Crystal & Symmetry & Method & Result \\
\hline
Y2Sb2O & C2/m & r2SCAN+rVV10 & DOS(E$_F$) 0.18 per eV per atom \\
Ba3Ge2B6O16 & P-1 & r2SCAN meta-GGA & minimum boron–oxygen bond distance d$_{min}$ 1.34 angstrom; minimum germanium–oxygen bond distance d$_{min}$ 1.74 angstrom; minimum barium–oxygen bond distance d$_{min}$ 2.67 angstrom \\